{"formula": "cubic Ir₂MgO₄", "sg": "Fd3̄m", "xc": "PBE", "shear modulus (Hill average) [GPa]": 40.74, "Young's modulus (Hill average) [GPa]": 113.3, "elastic constant C11 [GPa]": 219.8, "elastic constant C12 [GPa]": 150.2, "elastic constant C44 [GPa]": 45.24}
{"formula": "Zr2Ti2Ge3Si5", "sg": "C2", "xc": "PET-OMat-S (machine-learned potential)", "shear modulus (Hill average) [GPa]": 83.72, "Young's modulus (Hill average) [GPa]": 203.2, "Poisson's ratio (Hill average)": 0.213, "longitudinal speed of sound in a polycrystal [km/s]": 6.505, "transverse speed of sound in a polycrystal [km/s]": 3.926, "elastic Debye temperature [K]": 510.6}
{"formula": "hexagonal AlIn₂N₃", "sg": "P6₃mc", "xc": "PBEsol", "shear modulus (Hill average) [GPa]": 64.98, "Young's modulus (Hill average) [GPa]": 170.7, "elastic constant C11 [GPa]": 238.4, "elastic constant C12 [GPa]": 107.2, "elastic constant C13 [GPa]": 97.31}
{"formula": "rhombohedral Ag₃InO₂", "sg": "R3̄m", "xc": "SevenNet-0 (machine-learned potential)", "remark": "doubtful: it relaxed to a cell whose proportions differ from the given one's by over 8%", "shear modulus (Hill average) [GPa]": 4.43, "Young's modulus (Hill average) [GPa]": 12.95, "elastic constant C11 [GPa]": 60.76, "elastic constant C12 [GPa]": 44.76, "elastic constant C13 [GPa]": 54.41, "elastic constant C33 [GPa]": 94.50}
{"formula": "cubic Ti₄FeMgO₈", "sg": "F4̄3m", "xc": "MACE-MPA-0 (machine-learned potential)", "shear modulus (Hill average) [GPa]": 35.97, "Young's modulus (Hill average) [GPa]": 101.3, "elastic constant C11 [GPa]": 211.6, "elastic constant C12 [GPa]": 169.6, "elastic constant C44 [GPa]": 51.56, "Poisson's ratio (Hill average)": 0.408}
{"formula": "Ta2O5", "sg": "Pmmn", "xc": "PBEsol", "shear modulus (Hill average) [GPa]": 58.93, "Young's modulus (Hill average) [GPa]": 162.0, "Poisson's ratio (Hill average)": 0.375, "longitudinal speed of sound in a polycrystal [km/s]": 6.219, "transverse speed of sound in a polycrystal [km/s]": 2.784, "experimental value": "Ta2O5 (phase not stated): shear modulus 58 GPa (effective C44 of textured sputtered film, surface acoustic waves), Young's modulus 144 GPa (film, dual ion beam sputtered, after annealing), Poisson's ratio 0.23 (deposited film), longitudinal speed of sound 4.8 km/s (textured polycrystalline sputtered film), transverse speed of sound 2.6 km/s (textured polycrystalline sputtered film)"}
{"formula": "1T-ZrSe₂", "xc": "r²SCAN+D3(BJ)", "shear modulus (Hill average) [GPa]": 24.06, "Young's modulus (Hill average) [GPa]": 58.54, "energy relative to the P21/c structure [meV/atom]": -87.73, "Poisson's ratio (Hill average)": 0.216}
{"formula": "tetragonal Ru₄MoTaTi₂", "sg": "P4/mmm", "xc": "PET-OMat-S (machine-learned potential)", "shear modulus (Hill average) [GPa]": 53.44, "Young's modulus (Hill average) [GPa]": 148.3, "elastic constant C11 [GPa]": 314.4, "elastic constant C12 [GPa]": 157.4, "elastic constant C13 [GPa]": 204.6, "elastic constant C33 [GPa]": 233.9}
{"formula": "hexagonal ordered W₀.₅Mo₀.₅SSe", "sg": "P6̄m2", "xc": "PET-OMAD-S+D3(BJ) (machine-learned potential)", "shear modulus (Hill average) [GPa]": 51.74, "Young's modulus (Hill average) [GPa]": 127.5, "elastic constant C11 [GPa]": 228.9, "elastic constant C12 [GPa]": 57.86, "elastic constant C13 [GPa]": 24.98, "elastic constant C33 [GPa]": 103.3}
{"formula": "rhombohedral ordered In₀.₄Ga₀.₆Sb", "sg": "R3m", "xc": "SevenNet-l3i5 (machine-learned potential)", "shear modulus (Hill average) [GPa]": 14.97, "Young's modulus (Hill average) [GPa]": 38.47, "elastic constant C11 [GPa]": 53.44, "elastic constant C12 [GPa]": 20.61, "elastic constant C13 [GPa]": 17.08, "elastic constant C33 [GPa]": 51.70}
{"formula": "Gd2SeS", "sg": "R-3m", "xc": "SevenNet-l3i5 (machine-learned potential)", "shear modulus (Hill average) [GPa]": 31.02, "Young's modulus (Hill average) [GPa]": 81.66, "Poisson's ratio (Hill average)": 0.316, "longitudinal speed of sound in a polycrystal [km/s]": 3.915, "transverse speed of sound in a polycrystal [km/s]": 2.030, "elastic Debye temperature [K]": 236.3}
{"formula": "Ti5WC3", "sg": "Cm", "xc": "GFN1-xTB (tight binding)", "shear modulus (Hill average) [GPa]": 84.32, "Young's modulus (Hill average) [GPa]": 222.9}